Computed values

Al(CH3)3I(ads) → Al(CH3)2I(ads) + CH3(ads) on Al3Ti(110) with Al termination by optB88-vdW//rev-vdW-DF2 (remark: the same calculation in rev-vdW-DF2 missed its lab check; only an estimate, as no saddle converged) → Ea from the adsorbed reactant 0.36 eV
SiH3SiH* → SiH3* + SiH* on Si-terminated IrSi(011) (b < a < c) by r2SCAN+rVV10//rev-vdW-DF2 (remark: the same calculation in rev-vdW-DF2 missed its lab check) → Ea from the adsorbed reactant 0.55 eV